Calculated properties

With r2SCAN, we obtain for SrAgZn2Si2 (space group P-3m1) a volume of 19.5 Å3/atom.
Calculations on SrZrV2O8 (space group P-3m1) with HSE06 yield a calculated band gap of 4.65 eV.
With HSE06, we obtain for RbNaTeI6 (space group P312) a calculated lowest direct bandgap of 2.732 eV.
Calculations on LiIrTe2 (space group R-3m) with BEEF-vdW yield a ΔHf of -0.39 eV atom⁻¹.
Calculations on Mg3InGe8 (space group R-3m) with HSE06 yield a ΔHf of 0.05 eV atom⁻¹.
Calculations on Ge2As2Te5 (space group P-3m1) (under uniaxial strain of -1.5% in the [11-20] direction) with r2SCAN+rVV10 yield a strain energy per atom of 1.591 meV per atom and a tension-positive uniaxial stress of -1.242 GPa.
With PBEsol, we obtain for Al5Si (space group P-62m) a basal-plane ρe-ph at 300 K of 6.172 μΩ-cm, a c-axis resistivity due to electron-phonon scattering at 300 K of 5.687 μΩ-cm, a dimensionless electron–phonon coupling λel-ph of 0.800 and an average distance an electron travels between collisions at 300 K of 9.006 nm.
Calculations on Zr2HfNbSe8 (space group C2/m) (+2% equibiaxial strain in (100)) with optPBE-vdW yield a calculated band gap of 0.00 eV.
With BEEF-vdW, we obtain for In3Al2AsSb4 (space group R3m) (-0.5% biaxial strain in the (0001) plane) a lowest ω_opt(Γ) (< 0 if imaginary) of 23.97 cm^-1.
With HSE06, we obtain for SrZrPb2O7 (space group C2) a calculated lowest direct bandgap of 2.111 eV.
Calculations on PbSnSSe (space group P2/m) with PET-OMAD-S (machine-learned potential) yield a volume of 26.1 Å3/atom.
Calculations on GeSi5 (space group Imm2) with PBEsol (remark: doubtful) yield an εs of 13.9.
Calculations on Sr2SnBi2 (space group Cmc21) with PET-OMat-S (machine-learned potential) yield a ΔHf of -0.60 eV atom⁻¹.
With LDA, we obtain for ordered Cs0.5Na0.5GeH3 (space group Pm) an electron effective mass m* of 0.52 mₑ.
Calculations on Sr2PtAl (space group R3m) (under uniaxial strain of -1% in the [11-20] direction) with MACE-MPA-0 (machine-learned potential) yield a volume of 33.9 Å3/atom.
Calculations on BSe (space group P63mc) with rev-vdW-DF2 yield a ΔHf of 0.71 eV atom⁻¹.